First-principles data

r2SCAN+rVV10 predicts that the reaction O-H* + MoCp2H2 → O-MoH(C5H5)2* + H2 (MoCp2H2 = bis(cyclopentadienyl)dihydridomolybdenum) at a full inhibitor layer of bis(dimethylamino)dimethylsilane (bound by SiMe2(NMe2)2 + H* → SiC4H12N* + C2H7N; 2.1 per nm²), less one molecule per cell, on a-SiO₂ with a surface OH coverage of 4.1 per nm² (1.45 nm² cell) (remark: not checked against measurements; a spectator ligand has slipped on or left its metal; includes a rearrangement of the surface; one patch of a glass that a learned potential made; the reference layer relaxed to a lower form; the slab has a lower form) has a transition-state energy (relative to the separated reactants) of 1.91 eV, an activation barrier (from the adsorbed state) of 2.66 eV and a shift of the transition-state energy by the inhibitor (inhibited less uninhibited surface, each at its best site) of 1.70 eV.
optB88-vdW//r2SCAN+rVV10 predicts that the reaction Si-H* + Hacac → Si-acac* + H2 (Hacac = acetylacetone (enol)) on H-terminated Si(100)-(2×1), one H per surface dimer atom (1.18 nm² cell) (remark: not checked against measurements) has a reaction energy (from the separated reactants to the adsorbed products) of -0.69 eV, a reaction energy (from the separated reactants to the separated products) of -0.58 eV and a desorption energy of the gaseous product of 0.10 eV.
RPBE on r2SCAN geometries predicts that an extra Ir atom in amorphous Ta50Si20N30 (relaxed from the largest voids, mean over sites) (remark: not checked against measurements; a learned potential made the glass; the glass settled further at some sites) has a solution energy (against bulk Ir) of -0.50 eV.
r2SCAN predicts that a Ga atom (bonded to 4 O; 2.78 Å from the defect) at an O vacancy holding two H (charge 0; as two H on metals; the missing O was bonded to 2 Ga and 2 Zn; nearest metals Ga at 1.8 Å, Zn at 2.1 Å, Ga at 2.7 Å, Zn at 2.7 Å and Zn at 3.6 Å) in InGaZnO₄ in a low-density amorphous state at 5.24 g/cm³ (remark: not checked against measurements; a learned potential made the glass; includes a lasting rearrangement of the glass; with the core hole its sign may differ) has an initial-state Ga 1s binding-energy shift (relative to its element's mean in the defect-free film) of -0.18 eV and an initial-state Ga 1s binding-energy shift (relative to the same atom without the defect) of -0.25 eV.
detailed balance with unit sticking on optB88-vdW//rev-vdW-DF2 gives BCl₃ on the (111) surface of molybdenum (remark: the same calculation in rev-vdW-DF2 missed its lab check on binding energies) a log10 of the desorption rate constant in s⁻¹ (200 °C) of -11.2, a log10 of the desorption rate constant in s⁻¹ (300 °C) of -6.5 and a log10 of the desorption rate constant in s⁻¹ (400 °C) of -3.2.
rev-vdW-DF2 predicts that HBr on an otherwise clean Al(111) surface (coverage 0.91 per nm², reacted: split into Br (on Al) and H (on Al), 1 Br-H bond opened) (remark: the same calculation in r2SCAN+rVV10 missed its lab check; other products may be lower) has a reactive adsorption energy from the gas (negative if exothermic) of -1.27 eV.
scalar-relativistic CCSD(T) predicts that a pair of neutral Mg and As atoms in vacuum (lowest electronic state found, relative to the separate atoms) (remark: not checked against measurements) has an interaction energy (0.25 Å apart) of 4784.6 eV, an interaction energy (0.3 Å apart) of 3133.5 eV, an interaction energy (0.35 Å apart) of 2123.9 eV, an interaction energy (0.4 Å apart) of 1485.7 eV, an interaction energy (0.45 Å apart) of 1073.6 eV and an interaction energy (0.5 Å apart) of 800.2 eV.
one-shot HSE06 on r2SCAN+rVV10 orbitals and geometries gives a freestanding (010)-oriented HfO₂ thin film 6 cation layers thick, cut from the ferroelectric orthorhombic Pca2_1 phase (polar axis c, with 1 × (O replaced by NH) on each face per 26 Å² cell) (remark: not checked against measurements; sensitive to the arrangement of H; the k-mesh can miss a band edge) an electron affinity (from the bulk band edge, mean of both faces) of 1.50 eV.